According to r²SCAN+rVV10, Li2Cu2NpTe4 (C2/m) has a site moments (Cu) of -0.04 μB and a site moments (Np) of 3.56 μB. According to r²SCAN+rVV10, Li2(N2H4)(BH4)2 (P212121) has an energy of formation of -0.3 eV/atom. According to r²SCAN, ordered Na<sub>0.5</sub>Li<sub>0.5</sub>BeF<sub>3</sub> (C2/c) has a field gradient Vzz (Na) of 0.77 ×10²¹ V/m², a field gradient's asymmetry (Na) of 0.25, a quadrupole coupling size (Na) of 1.94 MHz, a highest NQR line (Na) of 0.979 MHz, a field gradient Vzz (Li) of -0.189 ×10²¹ V/m² and a field gradient's asymmetry (Li) of 0.12. According to r²SCAN, Cu<sub>3</sub>PSe<sub>2</sub>S<sub>2</sub> (Pmn2<sub>1</sub>) has an elastic constant (C44) of 30.1 GPa, an elastic constant (C55) of 28.9 GPa and an elastic constant (C66) of 32.1 GPa. According to r²SCAN, Ti<sub>2</sub>MoRh<sub>9</sub> (P4/mmm) has a plasma frequency of 5.23 eV, a rms Fermi velocity of 5.15 ×10⁵ m/s, a resistivity times mean free path of 9.75 ×10⁻¹⁶ Ω m², a lowest plasma frequency of 4.73 eV, a highest plasma frequency of 5.47 eV and a resistivity times mean free path along best axis of 8.74 ×10⁻¹⁶ Ω m². At the r²SCAN level, La<sub>3</sub>Ru<sub>2</sub>In<sub>3</sub> (C2/m) shows an electrons per atom (filled shells, La 5d) of 2.2, a band centre from the Fermi level (filled shells, La 5d) of -2.06 eV, an electrons per atom (filled shells, La 4f) of 0.2, a band centre from the Fermi level (filled shells, La 4f) of -1.32 eV, an electrons per atom (filled shells, Ru 4d) of 7.4 and a band centre from the Fermi level (filled shells, Ru 4d) of -1.97 eV. At the r²SCAN+U+rVV10 level, MgMn5FeO12 (P1) shows an elastic constant (C44) of 19.0 GPa, an elastic constant (C55) of 20.4 GPa, an elastic constant (C66) of 124 GPa, an elastic constant (C14) of -0.7 GPa, an elastic constant (C15) of -4.3 GPa and an elastic constant (C16) of 13.0 GPa. At the r²SCAN level, gadolinium scandium oxide (Imma) shows a nearest neighbours (Sc–O) of 2.07 Å and a nearest neighbours (Gd–O) of 2.24 Å. At the r²SCAN level, La3CuAl3Ge2 (P-62m) shows an electrons per atom (filled shells, Al 3p) of 2.1, a band centre from the Fermi level (filled shells, Al 3p) of -2.79 eV, an electrons per atom (filled shells, Ge 4s) of 1.3, a band centre from the Fermi level (filled shells, Ge 4s) of -8.26 eV, an electrons per atom (filled shells, Ge 4p) of 2.8 and a band centre from the Fermi level (filled shells, Ge 4p) of -2.19 eV. At the r²SCAN+rVV10 level, Tl4Ag6S5 (P31m) shows a field gradient Vzz (Ag) of -19.9 ×10²¹ V/m² and a field gradient's asymmetry (Ag) of 0.29. At the r²SCAN level, NiCuP (F-43m) shows a shear modulus of 60.2 GPa, a Young's modulus of 161 GPa, a Poisson ratio of 0.34, a density of 6.77 g/cm³, a hydrostatic bulk modulus of 164 GPa and a universal anisotropy index of 0.11. At the r²SCAN level, Ba₂PbCeO₆ (R3̄) shows a mean Bader basin volume (Ba) of 23.9 Å³, a mean Bader basin volume (Pb) of 13.5 Å³, a mean Bader basin volume (Ce) of 15.1 Å³ and a mean Bader basin volume (O) of 14.7 Å³. At the r²SCAN level, Am<sub>2</sub>(CN<sub>2</sub>)Cl<sub>2</sub> (C2/m) shows a net moment of 2.0 μB/atom. According to r²SCAN+rVV10, C<sub>3</sub>H<sub>3</sub>N<sub>3</sub>S<sub>3</sub> (P-1) has an energy of formation of -0.1 eV/atom. At the r²SCAN level, CaRhPdIn (F-43m) shows a states at the Fermi level of 0.55 per eV per atom. At the r²SCAN level, La<sub>2</sub>ScAu<sub>4</sub>Al<sub>3</sub> (P-4m2) shows an absorption of a small sphere in water (400 to 700 nm) of 22 μm²/μm³ and an absorption of a small sphere in water (700 to 1350 nm) of 6.2 μm²/μm³.